Computed values

formula, system, theory, remark, hydrogen/deuterium rate ratio of the back reaction at 125 °C, hydrogen/deuterium rate ratio of the back reaction at 400 °C
regular O atom near the interface of Al2O3 on cation-terminated In0.5Ga0.5As(001), "0.5 Å into the amorphous Al2O3 from interface 1, the upper cation-terminated (001) face of In0.5Ga0.5As against Al2O3, total charge +1, reaction: H in a bond of the channel → H on the interface's O", r²SCAN + harmonic transition-state theory, one path at one site in one model; the bonds that change differ from those named; the products have a lower arrangement; only H's modes are counted; no tunnelling; not checked against measurements, 4.4, 2.4